Calculated properties

crystal, system, method, remark, smallest-magnitude principal value of the ¹⁰³Rh hyperfine tensor [MHz], intermediate-magnitude principal value of the ¹⁰³Rh hyperfine tensor [MHz], largest-magnitude principal value of the ¹⁰³Rh hyperfine tensor [MHz], "A_iso,cp(¹⁰³Rh) [MHz]"
baddeleyite (zirconium oxide), "Rh dopant on a Zr site, charge -2, spin 1/2, about C1 symmetry, nucleus: Rh with 5 O at 2.02 to 2.19 Å, part of the defect and with the most spin", DFT-HSE06, "transition-metal guests' couplings missed their lab check; this charge is never the stable one; the orbital term is left out, and may be large", -2.00, 45.6, 90.8, 15.8